DFT results

KHoMo2O8 (Pbcn)
functional: r²SCAN
mean phonon frequency (K): 115 cm-1
mean phonon frequency (Ho): 128 cm-1
mean phonon frequency (Mo): 286 cm-1
mean phonon frequency (O): 444 cm-1

Cu2SnTe3 (copper tin telluride) (Imm2)
functional: r²SCAN+rVV10
mean phonon frequency (Cu): 128 cm-1
mean phonon frequency (Sn): 124 cm-1
mean phonon frequency (Te): 113 cm-1

L21 Ni2TiGa
functional: r²SCAN
mean phonon frequency (Ni): 143 cm-1
mean phonon frequency (Ti): 236 cm-1
mean phonon frequency (Ga): 178 cm-1

Hg2SO4 (P2/c)
functional: r²SCAN+rVV10
mean phonon frequency (Hg): 76 cm-1
mean phonon frequency (S): 659 cm-1
mean phonon frequency (O): 494 cm-1